Computed values

Task: estimate the LDA result for a (001)-oriented surface of Co5Se8 (F-43m) (9.7 Å film).
Answer: calculated band gap 0.0 eV

Q: What does HISS give for TiTa (Cmmm)?
A: The calculated band gap is 0.0 eV.

Task: estimate the GW (G0W0 from r2SCAN) result for ordered Mg0.25Cd0.25Zn0.5Se (Cm).
Answer: calculated band gap 2.1 eV

Task: estimate the HSE06 result for a (010)-oriented surface of K5H3F2 (C2/m) (5.8 Å film).
Answer: calculated band gap 3.3 eV

Q: What does GW (G0W0 from r2SCAN) give for a (001)-oriented film of ZnWO4 (about 8 Å thick ({101} on the underlying tetragonal axes), with S for the outermost O)?
A: The calculated band gap is 2.9 eV.

Task: estimate the HSE06 result for MgAu2Sn (Fm-3m).
Answer: calculated band gap 0.0 eV

Q: What does r²SCAN give for MoFe4Rh (F-43m) (remark: doubtful)?
A: The calculated band gap is 0.0 eV.

Q: What does r2SCAN+SOC give for the (001) surface of Pt6AuCu5 (Immm) (11.6 Å film)?
A: The calculated band gap is 0.0 eV.

Q: What does HSE06 give for Cr6N2AsP (I-42m)?
A: The calculated band gap is 0.0 eV.

Q: What does HSE06 give for ordered ScMnSi0.5Ge0.5 (Pmn21) (remark: not the ground state)?
A: The calculated band gap is 0.0 eV.

Task: estimate the HSE06 result for a (11-20)-oriented surface of LiAgC2 (P-6m2) (7.5 Å film).
Answer: calculated band gap 2.2 eV

Task: estimate the HSE06 result for a (11-20)-oriented surface of KTbS2 (R-3m) (8.0 Å film) (remark: doubtful).
Answer: calculated band gap 3.2 eV